First-principles data

Crystal	Symmetry	Case	Method	Remark	Result
ordered Hf0.5Zr0.5O2	P-1	germanium at the zirconium position, ordered phase of the alloy	G₀W₀@r2SCAN + r2SCAN relaxation energies	the host's gap may be too narrow; the carriers probably lie mostly on the host's atoms; not converged with the cell's size; not checked against measurements	(0/2−) charge transition level above the VBM 3.91 eV
adsorbed TiF4 + adsorbed H → adsorbed TiF3 + adsorbed HF on Al-terminated Al3Ti(110)	-	-	optB88-vdW//rev-vdW-DF2	the same calculation in rev-vdW-DF2 missed its lab check; the saddle is only one stage's, and another may be higher; DFT didn't follow the whole path	ETS − EIS, with the reactants adsorbed separately as the initial state 2.40 eV
gas-phase dissociation Nb(NEt2)⁺ (rearranged) → Nb + NEt2⁺ (rearranged)	-	-	ωB97M-V//ωB97X-D3(BJ)	not checked against measurements	ΔE of dissociation at 0 K 2.82 eV
clean NiSi(010) surface (indexed in Pnma with b as the shortest axis)	-	F atom (bonded to Si of the surface; one of 2 alike) of reacted F2 (split into 2 × F (on Si)), surface coverage 0.89 nm⁻²	RPBE ΔSCF on r2SCAN+rVV10 geometries	its lab check passed, but had no case like this; the thin slab distorts; the surface is metastable, as it has a lower form; other products may be lower	Fermi-referenced F 1s XPS binding energy calibrated to a single measured peak 684.94 eV
Cd	P63/mmc	1/3[2-1-10](0001) slip	r²SCAN	not checked against measurements; the true top may lie between two points	γus (normal and lateral relaxation) 69.2 mJ/m²; position of the unstable stacking fault as a fraction of the slip vector (normal and lateral relaxation) 0.35
a-GaZnO (Ga:Zn = 2:1)	-	O vacancy (charge +1; the missing O was bonded to 2 Ga and 1 Zn; nearest metals Zn at 1.6 Å, Ga at 1.7 Å, Ga at 3.1 Å, Ga at 3.3 Å and Ga at 3.3 Å)	r²SCAN	not checked against measurements; a learned potential made the glass; this form is never the stable one in HSE06	standard deviation σ of the entire In, Ga and H hyperfine pattern in ESR 53.3 mT; residual In, Ga and H hyperfine-induced ESR width without the dominant nucleus (SD of the full spectrum about its centre) 6.1 mT; spin participation ratio (as a fraction of a cell of about 170 atoms) 0.041
YNiAl4	Cmcm	r2SCAN structure, axes a < c < b	r2SCAN + Boltzmann transport with a constant mean free path	this method missed its lab check; so anisotropic that a polycrystal's value can lie far from the mean	apparent charge-carrier density from the modulus of the mean Hall constant at 295 K 2.90 ×10²² cm⁻³; μH(295 K) per nm of mean free path 1.29 cm²/Vs
vacant O site in amorphous In–Ga–Zn oxide (In:Ga:Zn = 1:1:4)	-	simulation cell of 156 atoms, sample ID 5	DD-PBE0	a learned potential made the glass; not checked against measurements; the highest saddle's energy is only estimated; corrected for the glass's own relaxation	effective long-range hopping barrier with the deepest site as energy zero, charge +2 1.40 eV
bare α-Al2O3(0001)	-	ordered monolayer of the amine C12H27N (R-NH2 → RNH2*, R = dodecyl), 5.11 molecules per nm², 1 per cell	rev-vdW-DF2	this kind of calculation missed its lab check; such tilts were far too large	angle between the chain axis and the surface normal 32 °
the aqueous equilibrium [ZnCl(H2O)5]⁺ + Cl⁻ ⇌ [ZnCl2(H2O)2] + 3 H2O	-	-	LC-ωPBE-D3(BJ)/SMD//B3LYP-D4 with no outer waters	the same calculation in ωB97M-V/SMD missed its lab check; the method's mean absolute error on like measurements is 8.8 log units	log10 of the stability constant at 25 °C 13.0
4-atom Ru nanocluster on β-Si3N4(10-10) whose surface holds 4.5 NH2 and 4.5 NH per nm²	-	unreacted on the surface	PBEsol	the same calculation in r2SCAN+rVV10 missed its lab check; may include a change of the surface itself	energy of the heaped or upright form less the flat-lying form -1.08 eV
gaseous CMe4	-	name: neopentane	ωB97M-V//ωB97X-D3(BJ)	-	energy change on structural relaxation of the cation after vertical ionization -1.03 eV
monoclinic ZrO2(-111), hydroxylated (4.5 bridging OH per nm²)	-	reaction O-H* + HfCl4 → O-HfCl3* + HCl at a full inhibitor layer of trimethoxy(propyl)silane (bound by Si(nPr)(OMe)3 + H* → SiC5H13O2* + CH4O; 2.3 per nm²), 1.33 nm² supercell	r2SCAN+rVV10	not checked against measurements; other bonds change too	ETS relative to the separated reactants 0.65 eV; Ea from the adsorbed state 1.07 eV; shift of the transition-state energy by the inhibitor, inhibited less uninhibited surface, each at its best site 3.02 eV; reaction energy to the adsorbed products, relative to the separated reactants 0.60 eV; net reaction energy with reactants and products at infinite separation -0.05 eV
a-InZnO (In:Zn = 1:3)	-	In atom (bonded to 6 O at 2.09 to 2.40 Å), quenched sample no. 1, free of defects	LAK on r2SCAN geometries	such values missed their lab check, which had only other elements; a learned potential made the glass	C_Q (e²qQ/h) of ¹¹⁵In 282 MHz
HBr adsorbed on Mo(111)	-	-	rev-vdW-DF2	-	change in zero-point energy upon adsorption 0.02 eV; net charge of the adsorbed species by Bader analysis -0.08 e; ΔΦ upon adsorption (1 adsorbate per 1.2 nm²) -0.33 eV; highest harmonic wavenumber of the adsorbate 2080 cm^-1
Pb-doped Ta(110) with 0.25 ML Pb substituted in the surface layer	-	-	r2SCAN+rVV10	the added element's arrangement is assumed	d-band centre of top-layer Ta with respect to EF 1.12 eV
bare, unpassivated (10-10) AlN	-	Cl atom (in Cl3Si; bonded to Si, and to Al of the surface) of reacted SiCl4 (split into Cl3Si (on Al and N) and Cl (on Al)), surface coverage 1.08 nm⁻²	PBEsol ΔSCF on r2SCAN+rVV10 geometries	not checked against measurements; other products may be lower	Cl 2p3/2 CLS vs. Si-bonded Cl in gas-phase SiCl4 -1.25 eV
AlH2(CH2CHCH2)* → AlH(CH2CHCH2)* + H* on Al/Co-terminated CoAl(110)	-	-	rev-vdW-DF2	-	stretched Al-H bond length in the TS geometry (bond breaking) 2.23 Å; magnitude of the TS imaginary frequency with the slab atoms held fixed 326 cm^-1; transition-state net Bader charge of the adsorbate 0.40 e; ZPE difference between transition state and initial state -0.03 eV
gas-phase reaction ZnCl(OAc) → ZnCl + OAc	-	-	a collision-limit estimate on r2SCAN-D4//PBE0-D3(BJ)	not checked against measurements	common logarithm of an upper bound on the high-pressure-limit rate constant in s⁻¹ at 200 °C -24.5; common logarithm of an upper bound on the high-pressure-limit rate constant in s⁻¹ at 300 °C -17.0; common logarithm of an upper bound on the high-pressure-limit rate constant in s⁻¹ at 400 °C -11.7
Rh	Fm-3m	(5 -1 1) surface, unreconstructed, vicinal to (100)	PBEsol	not checked against measurements	γ_surf 2.94 J m⁻²
amorphous HfO2 with 6.7 OH per nm²	-	reaction HfCl4 → HfCl3* + Cl*, 1.19 nm² cell	r2SCAN+rVV10	this method missed its lab check on barriers; one patch of a glass that a learned potential made	Ea from the adsorbed state 0.57 eV; ETS relative to the separated reactants -2.27 eV
electron-attachment-induced cleavage of vapor-phase Zr(O)H2 into neutral Zr(O)H and the atomic hydrogen anion	-	-	B2GP-PLYP-D3(BJ)//ωB97X-D3(BJ)	not checked against measurements	thermochemical reaction threshold ΔE(0 K) 2.37 eV
amorphous InGaZnO4 quenched at 3 K/ps	-	O atom (bonded to 2 Ga and 1 Zn; to 3 Ga and 1 Zn without the defect; 3.09 Å from the defect) at an O vacancy holding two H (charge +2; as one H on metal and a hydroxyl; the missing O was bonded to 2 In and 1 Ga; nearest metals Ga at 1.9 Å, In at 2.0 Å, In at 2.3 Å, Ga at 3.3 Å and Zn at 3.6 Å)	LAK on r2SCAN geometries	such values missed their lab check; a learned potential made the glass	¹⁷O QCC (C_Q) 3.56 MHz
the gas-phase reaction HfCl2(NH2)2 → HfCl(NH2)2 + Cl	-	-	PBE0-D3(BJ)	not checked against measurements	BDE at 298 K 511.7 kJ/mol; ΔS of reaction at T = 298 K and p = 1 bar 133 J/(mol K)
gas-phase ligand-exchange reaction ScCl3 + SiH(CH3)3 → ScHCl2 + SiCl(CH3)3	-	-	collision-limit rate theory on PW6B95-D3(BJ)//ωB97X-D3(BJ)	not checked against measurements; no saddle was found, and the real rate may be far lower	upper bound on log10 k_HPL at 100 °C (k in cm³/molecule/s) -24.1; upper bound on log10 k_HPL at 200 °C (k in cm³/molecule/s) -20.8; upper bound on log10 k_HPL at 300 °C (k in cm³/molecule/s) -18.6; upper bound on log10 k_HPL at 400 °C (k in cm³/molecule/s) -17.1
the gas-phase dissociative electron attachment e⁻ + MoCp2 → MoCp⁻ + Cp	-	-	B2GP-PLYP-D3(BJ)//ωB97X-D3(BJ)	not checked against measurements	thermochemical reaction threshold ΔE(0 K) 4.75 eV
Al single atom + V_Se(top) in free-standing 1T-HfSe2 monolayer	-	adsorption minimum, atom coming from beneath the sheet	r2SCAN+rVV10	this method missed its lab check	z (mid-plane of the sheet = 0) -3.24 Å
180° wall between polar domains on the (11-20) plane of wurtzite Ga0.817Sc0.183N	-	armchair inversion domain boundary, single random configuration of 240 sites	HSE06 on r2SCAN+rVV10 geometries	not checked against measurements	wall energy 287 mJ/m²; mean energy barrier for one-step propagation of a planar domain wall 252 mJ/m²
Ni2Si	Pnma	chlorine at the silicon position	RPBE	not checked against measurements	ΔEf relative to the most stable Cl site (Ni-rich limit set by E_f = 0 for a native defect) 0.00 eV; ΔEf relative to the most stable Cl site (Si-rich limit set by E_f = 0 for a native defect) 0.67 eV; formation energy above that of the most favorable Cl site, for chemical potentials at the middle of their allowed range 0.00 eV
gaseous HfO(OH)	-	name: hydroxooxohafnium	binary-encounter-Bethe (BEB) theory on Hartree-Fock orbitals with an ωB97M-V threshold	not checked against measurements; Hartree-Fock's electronic state may differ from DFT's	σ_ion (total, electron impact, 50 eV) 7.27 Å²; σ_ion (total, electron impact, 70 eV) 7.72 Å²; σ_ion (total, electron impact, 100 eV) 7.63 Å²; σ_ion (total, electron impact, 200 eV) 6.28 Å²; σ_ion (total, electron impact, 500 eV) 3.83 Å²; σ_ion (total, electron impact, 1000 eV) 2.36 Å²
amorphous In-Ga-Zn-O (In:Ga:Zn = 3:1:2)	-	O atom (bonded to 1 In, 1 Ga and 1 Zn; 2.89 Å from the defect) at an O vacancy holding one H (charge +1; as H on metal; the missing O was bonded to 4 In; nearest metals In at 2.0 Å, In at 2.3 Å, In at 2.4 Å, In at 2.4 Å and In at 3.4 Å)	r²SCAN	such values missed their lab check; a learned potential made the glass; the structure isn't a minimum in HSE06; includes a lasting rearrangement of the glass; the sign means little, as η is near 1	¹⁷O QCC (C_Q) 2.63 MHz; ηQ 0.95
non-crystalline SiO2 with 4.1 surface OH groups per square nanometer	-	reaction Mo(CO)6 → Mo(CO)5* + CO at a full inhibitor layer of bis(dimethylamino)dimethylsilane (bound by SiMe2(NMe2)2 + H* → SiC4H12N* + C2H7N; 2.1 per nm²), less one molecule per cell,, 1.45 nm² supercell	HSE06-D3(BJ)//r2SCAN+rVV10	not checked against measurements; one patch of a glass that a learned potential made; the reference layer relaxed to a lower form; the slab has a lower form	ETS relative to the separated reactants 0.77 eV; Ea from the adsorbed state 1.46 eV; shift of the transition-state energy by the inhibitor, inhibited less uninhibited surface, each at its best site 0.52 eV; reaction energy to the adsorbed products, relative to the separated reactants 0.61 eV; net reaction energy with reactants and products at infinite separation 0.81 eV